DFT results

According to DFT (PBE), a (11-20)-oriented surface of rhombohedral In2CS (R3m) (7.7 Å film) has an average nearest-neighbor distance of 2.259 angstrom, a distance between the top and bottom atomic planes of the slab of 6.100 angstrom and a shortest interatomic distance of 2.128 angstrom.

At the DFT (PBE) level, a (100)-oriented surface of tetragonal ScSnSe2I (I-4m2) (4.5 Å film) shows an average nearest-neighbor distance of 2.636 angstrom, a distance between the top and bottom atomic planes of the slab of 3.610 angstrom and a shortest interatomic distance of 2.542 angstrom.

At the DFT (PBEsol) level, a (110)-oriented surface of tetrataenite (NiFe) (8.7 Å film) shows an average nearest-neighbor distance of 2.439 angstrom, a distance between the top and bottom atomic planes of the slab of 6.960 angstrom and a shortest interatomic distance of 2.423 angstrom.

At the DFT (PBEsol) level, the (110) surface of Li2IrGa (F-43m) (10.5 Å film) shows an average nearest-neighbor distance of 2.504 angstrom, a distance between the top and bottom atomic planes of the slab of 9.319 angstrom and a shortest interatomic distance of 2.454 angstrom.

According to DFT (PBE), a (10-10)-oriented surface of hexagonal vanadium nitride (VN) (P63/mmc) (4.8 Å film) has an average nearest-neighbor distance of 1.983 angstrom, a distance between the top and bottom atomic planes of the slab of 3.631 angstrom and a shortest interatomic distance of 1.970 angstrom.

At the DFT (PBE) level, a (010)-oriented surface of monoclinic ordered Al0.25Ga0.75N (Cm) (8.0 Å film) shows an average nearest-neighbor distance of 1.890 angstrom, a distance between the top and bottom atomic planes of the slab of 6.514 angstrom and a shortest interatomic distance of 1.801 angstrom.

According to DFT (PBEsol), a (11-20)-oriented surface of rhombohedral ordered HgS0.5Te0.5 (R3m) (4.4 Å film) has an average nearest-neighbor distance of 2.545 angstrom, a distance between the top and bottom atomic planes of the slab of 3.020 angstrom and a shortest interatomic distance of 2.463 angstrom.

At the DFT (PBEsol) level, a (001)-oriented surface of beta-platinum(II) iodide (10.0 Å film) shows an average nearest-neighbor distance of 2.597 angstrom, a distance between the top and bottom atomic planes of the slab of 10.18 angstrom and a shortest interatomic distance of 2.577 angstrom.